Calculated properties

r²SCAN gives YGe2TaO8 [I-4m2] a reciprocal of the direction-averaged inverse hole effective mass of 2.681 mₑ.

LDA gives MoSeTe [P63mc] a ΔEf of -0.24 eV per atom.

HISS gives cubic MgZrIrCo [F4̄3m, No. 216] a calculated band gap of 0.00 eV.

OFR2 gives tetragonal LaPdGe₂Si [I4mm, No. 107] (+1% (100) biaxial strain) a calculated band gap of 0.00 eV.

HSE predicts that orthorhombic Mg₃HgSe₄ [Cmmm, No. 65] has a ΔEf of -1.03 eV per atom.

GGA-PBEsol predicts that BaSi2 [P4332] (+2.4% biaxial strain in the (001) plane) has a softest optical mode frequency at q = 0 (negative if unstable) of 53.06 cm-1.

GGA-PBEsol gives tetragonal TaNbMo₂ [P4/mmm, No. 123] an elastic constant C13 of 155.8 GPa, an elastic constant C33 of 416.9 GPa, an elastic constant C44 of 72.41 GPa, a polycrystalline Poisson's ratio ν (Hill average) of 0.331, a speed of sound (longitudinal, polycrystalline) of 5.553 km s⁻¹ and a polycrystalline shear wave velocity of 2.790 km s⁻¹.

r²SCAN gives trigonal Fe₉Al₂Zn [P3̄m1, No. 164] a ΔEf of -0.11 eV per atom.